Computed values

When Li<sub>2</sub>AuSn in #216 is calculated with DFT-r2SCAN, the net magnetization is 0.00 μB per atom.